DFT results

Within ωB97X-D3(BJ), gaseous In(CF3)3⁻ (doublet, anion of: tris(trifluoromethyl)indium) is found to have a centre-to-ligand In–C distance of 2.266 Å, a smallest angle between two In–C bonds at the same In atom of 105 degrees and a max. bond angle C-In-C of 106 degrees.